Computed values

According to PBEsol ΔSCF on r2SCAN+rVV10 geometries, a surface Ru atom (bonded to H and 9 Ru, and to C of the adsorbate; 0.1 Å above the adsorbate-free surface's top heavy atom; one of 2 alike) beside reacted SiH3(NEt2) (split into C4H10NSi (on Ru) and 3 × H (on Ru)) on adsorbate-free Ru(0001) (adsorption density 0.99 nm⁻²) (remark: its lab check passed, but had no case like this; other products may be lower) has an EB(Ru 3d5/2) (EF = 0, calibrated to one experimental line) of 279.82 eV and a binding energy offset of the ruthenium 3d5/2 photoemission peak from the substrate's own peak of -0.17 eV.